Mo1 O8 Re1 W2, isolated sheet / DFT-PBEsol / alloy formation energy referenced to the corresponding WMoO4 and WReO4 sheets 2.444 meV/atom